Calculations on CoMoF7 (space group P-3) with r2SCAN+U+rVV10 yield a V/N of 12.9 Å^3/atom.

With DFT (r2SCAN), we obtain for Ta₅Ge (space group P4̄m2) a V/N of 17.5 Å^3/atom.

With r2SCAN+rVV10, we obtain for HfSbPS₆ (space group P1̄) a V/N of 25.8 Å^3/atom.

With r2SCAN+rVV10, we obtain for Ta₂PbS₇ (space group P2₁/m) a V/N of 21.6 Å^3/atom.

With r2SCAN+U, we obtain for GaCrVO4 (space group Imma) a V/N of 10.4 Å^3/atom.

Calculations on Cr2SnSe5 (space group C2) with r2SCAN+rVV10 yield a V/N of 22.2 Å^3/atom.

Calculations on SrTi3O4 (space group Cmcm) with r2SCAN+U yield a V/N of 13.5 Å^3/atom.

Calculations on SnSc₂Au₂S₄ (space group Cm) with r2SCAN+rVV10 yield a V/N of 20.7 Å^3/atom.